## Cs4RbKP2 [No. 187]
vdW-DF3-opt2 results
remark: doubtful: it includes the strain energy of another functional's geometry
energy of formation: -0.3 eV/atom

## Hf3Ta2WN6 [No. 156], uniaxial [11-20] strain of -1.5%
r2SCAN results
lattice constant a: 3.005 Å
lattice constant c: 16.85 Å
density: 14.83 g/cm³
mean distance to the nearest neighbour: 2.188 Å
shortest distance from N to its first shell of neighbours: 2.157 Å
longest distance from N to its first shell of neighbours: 2.345 Å

## S8O [No. 29], pressurized to 8 GPa
r²SCAN+D3(BJ) results
remark: doubtful
hole mass (harmonic mean over directions): 1.125 m_e

## Hf3TiTe8, sheet
LDA results
work function: 5.1 eV

## MgAuSb [F-43m], +2% biaxial strain in the (001) plane
GW (G₀W₀@PBEsol) results
theoretical band gap: 0.0 eV

## Ru4IrCo [P3m1]
r2SCAN results
density of states within about 0.2 eV of the Fermi level: 0.854 states/eV per atom
spin polarisation near the Fermi level: 0.87 %
largest spin moment on one atom: 1.831 μB

## CdBiI [No. 11]
r²SCAN+D3(BJ) results
mean electron mass: 0.19 m_e

## Ba2Cu2BiAs [No. 187]
r2SCAN results
lattice constant a: 9.060 Å
lattice constant c: 9.448 Å
density: 6.781 g/cm³
mean distance to the nearest neighbour: 2.840 Å
shortest distance from Cu to its first shell of neighbours: 2.430 Å
longest distance from Cu to its first shell of neighbours: 2.770 Å

## Mg2TiAl [No. 123]
SG4 results
volume: 18 Å³/atom

## Ta6CuAu [P4/mmm]
PET-OMAD-S (machine-learned potential) results
elastic constant C44: 67.82 GPa
Poisson's ratio (Hill average): 0.381

## Cd3SnS3Te [No. 38]
SCAN results
density of states within about 0.2 eV of the Fermi level: 0.111 states/eV per atom

## MgCd2F6 [P-31m], on the lattice of MgZn2F6
HSE06 results
theoretical band gap: 6.2 eV

## TaWMo4CuIr [No. 25]
PBEsol results
density of states within about 0.2 eV of the Fermi level: 1.131 states/eV per atom

## HfPdFeGa [No. 119], sheared by +1.2% between the [001] and [110] axes
PBEsol+DMFT results
largest lasting moment of a d shell in the paramagnet: 0.991 μB
largest instantaneous moment of a d shell: 1.895 μB
mass enhancement of the quasiparticles: 2.470

## SnTeSe [No. 156]
TASK results
theoretical band gap: 0.0 eV

## MgZrO3 [No. 167]
MACE-MPA-0 (machine-learned potential) results
energy of formation: -3.1 eV/atom

## O3-NaRhO2
r2SCAN results
energy of formation: -1.4 eV/atom

## K2Li4UO6 [No. 164]
PBEsol+U+D3(BJ) results
remark: doubtful
mean electron mass: 2.37 m_e

## C52H32N6 [No. 2], pressurized to 1 GPa
r²SCAN+D3(BJ) results
remark: doubtful: the cell isn't fully relaxed; without LO-TO splitting
top optical phonon: 3253 cm-1

## MoPt2 [No. 71], (010) plane strained biaxially by +2%
HSE06 results
theoretical band gap: 0.0 eV

## W2MoSe4Te2 [No. 156], (0001) in-plane biaxial strain of +1.5%, no out-of-plane cell relaxation
SCAN results
mean electron mass: 0.40 m_e

## Pb3CdSeTe3 [Cm], +3% biaxial strain in the (001) plane
GFN1-xTB (tight binding) results
volume: 29 Å³/atom

## MoIn2SbO8 [No. 65]
r2SCAN results
net moment: 0.1 μB/atom

## ScIn2SiS2 [C2/c], at 4 GPa
BEEF-vdW results
volume: 21 Å³/atom